Calculations on the point defect Sb_Ge in Ge₂SiO₆ (C2/c) with DD-RSH-CAM yield a transition level ε(+1/0) measured from the VBM of 5.78 eV, a transition level ε(+1/0) measured down from the CBM of 3.25 eV, a transition level ε(0/−1) measured from the VBM of 5.86 eV and a transition level ε(0/−1) measured down from the CBM of 3.17 eV. Calculations on the (101̄) La₂NiScO₆ surface (P2₁/c) (terminated by O over O and O) with r2SCAN+U yield a surface energy per unit area of 1.30 J/m^2. With r2SCAN meta-GGA, we obtain for the (0001) surface of U2N2Se (P-3m1) (ending in Se over U and, on the other side, ending in U over N) a surface energy γ̄ (mean of top and bottom surfaces) of 1.37 J/m^2 and an average tensile surface stress (τ11 + τ22)/2 of -1.0 N/m. Calculations on the neutral point defect V_Ir in IrB (Cmcm) (Ir-rich regime) with r2SCAN meta-GGA yield an E_f (unrelaxed) of 3.68 eV and a change in total magnetic moment of 0.0 Bohr magnetons. Calculations on a substitutionally disordered alloy of Sn(O₁₋ₓTeₓ)₂ (x = 0.0625) (P4₂/mnm) with r2SCAN meta-GGA (remark: The cell didn't keep the structure that is given, since its atoms moved up to 2.2 Å from their sites, so its values are those of a distorted form; The semilocal gap was 1.58 eV narrower at other k-points than at the end members' valleys, so the gap is too wide by about that) yield a mixing energy of 187.3 meV per atom, an alloy interaction parameter of 4.795 eV per shared site, a ρ of 6.85 g/cm³ and an excess volume relative to Vegard's law of 1.7 %. With r2SCAN meta-GGA, we obtain for Be2SnGeP4 (I-4) an atomic volume of 18.7 Å3/atom. With HSE06 hybrid DFT, we obtain for the point defect N_O in calcite-type ScBO₃ (remark: further charges may be stable) a transition level ε(0/−1) measured from the VBM of 2.88 eV and a transition level ε(0/−1) measured down from the CBM of 3.42 eV. With r2SCAN with HSE06 band edges, we obtain for S on P's site in arsenopyrite-type RhP2 (P21/c) (site 4e at 0.34 0.62 0.13, in the growth that favours it most) (remark: further charges may be stable) a midgap formation energy of 0.53 eV.